- ordered Cd0.6Zn0.4Se0.6S0.2Te0.2 in Cm, monoclinic, +1% uniaxial strain along [010]: rev-vdW-DF2 theoretical band gap 0.3 eV
- InScLaMg in F-43m, cubic: hybrid DFT (HSE06) formation energy -0.4 eV/atom
- InAu3Zr4 in P4/mmm, tetragonal: optB88-vdW formation energy -0.5 eV/atom
- Ca4Cl3FAt4 in I-42m, tetragonal: HSE06+D3 theoretical smallest direct gap 3.964 eV
- Ti3NbC3N in Amm2: DFT-PBEsol (remark: without LO-TO splitting) highest zone-center phonon frequency 744 cm-1
- TaAl2C3 in P-3m1, trigonal: MACE-MPA-0 (machine-learned potential) (remark: without LO-TO splitting) highest zone-center phonon frequency 595 cm-1
- MoPt3 in Pmmn, +0.8% biaxial strain in the (100) plane: PET-OMat-S (machine-learned potential) volume 16 Å³/atom
- AgPt4Sr in F-43m, cubic: PET-MAD-S 1.6 (machine-learned potential) volume 19 Å³/atom
- L12 Pt3V, +3% uniaxial strain along [001], other dimensions held: DFT-PBEsol lowest optical phonon at the zone centre (negative if imaginary) 95.83 cm⁻¹
- BiAl2PTe4 in P2/m, monoclinic: hybrid DFT (HSE06) theoretical band gap 0.0 eV
- WCrV in I4mm, tetragonal: optB86b-vdW formation energy -0.1 eV/atom
- In4SnO8 in C2/m, -2.4% uniaxial strain along [001]: DFT (r2SCAN) mean transverse strain 1.283 %